r2SCAN+rVV10 gives P63/mmc La(0001) on P3121 BaZnO2(10-10) a shortest interatomic distance across the interface of 2.27 Å and an interface dipole of 0.81 eV.

r2SCAN+rVV10 gives P42/nmc Nb4O5(101) on P-6m2 InSe(0001) a shortest interatomic distance across the interface of 2.56 Å and an interface dipole of -1.62 eV.

r2SCAN+rVV10 gives Fd-3m LuIr2(100) on C2221 Y3TaO7(010) a shortest interatomic distance across the interface of 2.13 Å and an interface dipole of 1.03 eV.

r2SCAN+rVV10 gives V$_{2}$AlC(0001)/ScAl$_{3}$C$_{3}$(0001) a shortest interatomic distance across the interface of 2.74 Å and an interface dipole of 2.51 eV.